{"compound": "Co4Ni", "space_group": "Immm", "system": "(001) surface, 6.1 Å film", "method": "DFT-r2SCAN", "net magnetic moment μ [Bohr magnetons per atom]": 1.61}
{"compound": "hexagonal ordered K2Mg0.5Cd0.5Sn", "space_group": "P-6m2", "system": "(11-20) surface plane, 10.4 Å film", "method": "PET-MAD-S 1.6 (machine-learned potential)", "surface energy per unit area [J/m2]": 0.34}
{"compound": "monoclinic Tc2P3", "space_group": "C2/m", "system": "(100) surface plane, 20.4 Å film", "method": "DFT-r2SCAN", "average nearest-neighbour interatomic distance [Å]": 2.337, "height difference between the highest and lowest nuclei in the film [Å]": 18.95, "shortest interatomic distance d_min [Å]": 2.227}
{"compound": "monoclinic ordered Ba2Zn0.5Hg0.5O3", "space_group": "Cc", "method": "DFT-r2SCAN", "calculated energy gap [eV]": 2.29}
{"compound": "MgLaPt4Al2", "space_group": "R-3m", "system": "(11-20) surface, 6.4 Å film", "method": "r2SCAN+rVV10", "mean density of states in a window of roughly ±0.2 eV centred on E_F [states/eV per atom]": 0.510}
{"compound": "tetragonal K2CdGeO4", "space_group": "I-4", "system": "(100) surface plane, 8.8 Å film", "method": "HISS", "ionization potential (IP) [eV]": 7.27}
{"compound": "trigonal Ir7Rh2", "space_group": "P-31m", "system": "(10-10) surface plane, 8.1 Å film", "method": "DFT-r2SCAN", "remark": "doubtful", "mean density of states in a window of roughly ±0.2 eV centred on E_F [states/eV per atom]": 1.197}
{"compound": "tetragonal ordered Ba0.5Sr0.5GaAl", "space_group": "P4mm", "system": "neutral Vac_Ga (site 2 of 2), 24-atom cell", "method": "DFT-r2SCAN", "mean outward relaxation of the nearest neighbours around the defect [Å]": -0.041, "maximum displacement of a host atom from its unrelaxed position [Å]": 0.165}
{"compound": "ilmenite-type CdSnO3", "system": "neutral Vac_Cd, 40-atom cell", "method": "Hartree-Fock", "M_tot per cell [μ_B]": 2, "maximum spin magnetic moment on a single atom [μ_B]": 0.713}
{"compound": "hexagonal HfPdSi", "space_group": "P-62m", "system": "(10-10) surface plane, 7.6 Å film", "method": "DFT-HSE06", "remark": "doubtful: it includes the strain energy of another functional's geometry", "surface energy per unit area [J/m2]": 2.05}
{"compound": "hexagonal Hf6RuIn2", "space_group": "P-62m", "system": "neutral Ru_Hf (13-fold site), 27-atom cell, from the pure elements", "method": "DFT-r2SCAN", "ΔE_f [eV]": 0.47}
{"compound": "chalcopyrite CdGeAs2", "system": "N_As, 1 in 16", "method": "DFT-PBEsol", "ΔE_sub [eV]": 0.96}
{"compound": "hexagonal BaPdP", "space_group": "P-6m2", "method": "DFT-PBEsol", "V/N [Å^3/atom]": 23.5}
{"compound": "rhombohedral ordered Mg0.2Cd0.8S0.4Te0.6", "space_group": "R3m", "system": "(11-20) surface plane, 8.8 Å film", "method": "DFT-PBEsol", "ionization potential (IP) [eV]": 5.56}
{"compound": "trigonal ordered Mg0.25Cd0.5Hg0.25Te", "space_group": "P3m1", "method": "DFT-HSE06", "calculated min. direct gap [eV]": 1.121, "hole effective mass (harmonic mean over directions) [m_0]": 0.226}
{"compound": "rhombohedral CaLa2Ir", "space_group": "R-3m", "method": "DFT-PBEsol", "mean density of states in a window of roughly ±0.2 eV centred on E_F [states/eV per atom]": 1.046, "average v_F [10⁵ m/s]": 2.967, "Voigt–Reuss–Hill shear modulus [GPa]": 11.00, "E_VRH [GPa]": 28.49, "elastic constant C11 [GPa]": 54.03, "elastic constant C12 [GPa]": 20.05}
{"compound": "rhombohedral Al6PAs5", "space_group": "R3", "method": "DFT-HSE06", "E_form [eV atom⁻¹]": -0.65}
{"compound": "monoclinic CsCu2Cl2I", "space_group": "P2_1/m", "system": "(100) surface plane, 14.1 Å film", "method": "DFT-HSE06", "calculated energy gap [eV]": 3.49}
{"compound": "rhombohedral Pd6AuSn12", "space_group": "R-3", "system": "neutral Vac_Sn (4-fold site), 38-atom cell, from the pure elements", "method": "PET-OMAD-S (machine-learned potential)", "ΔE_f [eV]": 1.71}
{"compound": "cubic Nb3Sn", "method": "HISS", "mean density of states in a window of roughly ±0.4 eV centred on E_F [states/eV per atom]": 0.905}
{"compound": "tetragonal CdCr2S4", "space_group": "I4_1/amd", "system": "Al_Cd, 1 in 4", "method": "DFT (LDA)", "remark": "doubtful: it includes the strain energy of another functional's geometry", "ΔE_sub [eV]": -0.69}
{"compound": "monoclinic Li2MoOF5", "space_group": "Cm", "method": "DFT (LDA)", "maximum spin magnetic moment on a single atom [μ_B]": 0.821}
{"compound": "YIr3Al2", "space_group": "P6/mmm", "method": "DFT-PBEsol", "elastic constant C33 [GPa]": 331.0, "elastic constant C44 [GPa]": 90.24, "Poisson's ratio (Voigt–Reuss–Hill average)": 0.277, "polycrystalline longitudinal elastic wave velocity v_l [km/s]": 5.204, "transverse elastic wave velocity in the polycrystal [km/s]": 2.888, "Debye temperature derived from elastic moduli [K]": 374.9}
{"compound": "MnP-type VS", "method": "DFT-r2SCAN", "E_form [eV atom⁻¹]": -1.04, "expt.": "VS (B8, P63/mmc): formation enthalpy = -188 kJ/mol, or -0.974 eV/atom (298 K)"}